r²SCAN+rVV10 gives C₁₃H₉N₃O₆S₄ [P-1, triclinic] a cell volume per atom of 11.4 Å3/atom.
r2SCAN predicts that Cs2BaTa2O7 [I4/mmm] has a splitting of the top two valence bands of 0.00 eV.
r2SCAN predicts that Al₃Au₄CaSr₂ [P-4m2, tetragonal] has a plasma frequency ωp of 4.07 eV, a root mean square (RMS) electron velocity on the Fermi surface of 5.33 ×10⁵ m/s, a ρ0λ product of 17.3 ×10⁻¹⁶ Ω m², a min. plasma freq. of 2.83 eV, an ωp,max of 4.56 eV and a figure of merit ρλ along the optimal transport axis of 13.6 ×10⁻¹⁶ Ω m².
r2SCAN predicts that CaFH₃K₂ [Immm, orthorhombic] has a cell volume per atom of 19.3 Å3/atom.
r²SCAN+U predicts that RbPuF5 [P-1] has a spin splitting between the valence band edges of 1.29 eV and an energy separation between the spin-up and spin-down conduction band minima of 0.96 eV.
r2SCAN gives Al₁₄Cr [P4₂/mnm, tetragonal] a n(Cr 3d) per atom summed over filled states of 5.3, a chromium 3d band centre (filled states only, Fermi level at zero) of -2.15 eV, a n(Al 3p) per atom summed over filled states of 2.1 and an aluminum 3p band centre (filled states only, Fermi level at zero) of -4.44 eV.
r²SCAN+U gives Co₂H₃Mo₂NaO₁₀ [C2/m, monoclinic] a mean combined spin moment of each Co atom and the polarization it induces of 3 Bohr magnetons.
r²SCAN+rVV10 gives Ba₂Cl₂Se [P-3m1, trigonal] a m*_DOS (electrons) of 1.5 m_e, a 300 K effective density of conduction-band states NC of 4.4e+19 cm^-3, an energy offset of the second conduction band from the first of 1.41 eV, a hole effective mass of 6.4 m_e, a hole density-of-states effective mass of 15 m_e and a 300 K effective density of valence-band states NV of 1.5e+21 cm^-3.
r²SCAN+rVV10 predicts that La2SnBi4 [I4/mmm] has a resistivity × MFP, worst axis of 26.1 ×10⁻¹⁶ Ω m².
r2SCAN predicts that CaRh2In5 [Immm] has a plasma frequency ωp of 4.25 eV, a root mean square (RMS) electron velocity on the Fermi surface of 6.29 ×10⁵ m/s, a ρ0λ product of 17.8 ×10⁻¹⁶ Ω m², a min. plasma freq. of 3.64 eV, an ωp,max of 4.99 eV and a figure of merit ρλ along the optimal transport axis of 13.3 ×10⁻¹⁶ Ω m².
r2SCAN gives O₈Os₂RbSr [C2/m, monoclinic] a cell volume per atom of 18.7 Å3/atom.
r2SCAN gives Al₃Ge₃INa₄O₁₂ sodalite an O-site Vzz of 9.20 ×10²¹ V/m², a quadrupole asymmetry parameter for oxygen of 0.25, a size of the O NMR quadrupolar coupling CQ of 5.70 MHz, a max. NQR freq. (O) of 1.69 MHz and an I-site Vzz of 0.00 ×10²¹ V/m².